rhombohedral S$_{3}$SeZn$_{4}$ in R3m / DFT (r2SCAN) / distance to the convex hull 10 meV atom⁻¹ / cohesive energy of the solid 3.10 eV per atom / density 4.46 g/cm^3
tetragonal HfO$_{4}$Si in I4$_{1}$/amd, nearest-neighbor B$_\text{Si}$–Ti$_\text{Hf}$ pair / PBE0 (remark: the host may rearrange around B_Si–Ti_Hf(+1)) / binding energy of the complex (B$_\text{Si}$ (q = +1) + Ti$_\text{Hf}$ (q = 0) -> (B$_\text{Si}$–Ti$_\text{Hf}$) (q = +1), isolated defects minus complex) 0.32 eV
BaAsSe3 in P21/c, Br on Se's site, site 4e at 0.13 0.19 0.95 / DD-RSH-CAM (remark: further charges may be stable) / trap level E$_{t}$ − E$_{v}$ (+1/−1) 1.51 eV / trap depth E$_{c}$ − E$_{t}$ (+1/−1) 1.35 eV
rhombohedral MgSeTeZn in R3m, (10$\bar{1}$4) surface plane, outermost layer Mg, subsurface TeSe, from the bulk band edges / hybrid DFT (HSE06) / electron affinity 3.25 eV
ZnBe2Se3 in Cc, interstitial H, in the growth that favours it most / r2SCAN with HSE06 band edges / E$_{form}$ at the VBM (q = +1) 1.00 eV / E$_{form}$ at the VBM (q = -1) 4.13 eV
HfSiSe in P4/nmm, (001) surface, ending in Se over Hf / DFT (r2SCAN) / outward relaxation of surface Se atoms relative to the slab center 0.03 Å
(Sb$_{x}$In$_{1-x}$)$_{2}$S$_{3}$ (x = 0.9375) in Pnma, random substitutional alloy / r2SCAN+rVV10 / volume per atom 24.6 Å^3/atom
Tm6FeSb2 in P-62m, (10-10) surface, ending in Tm over Sb / r2SCAN+rVV10 / direction-averaged surface stress (tensile positive) 0.0 N/m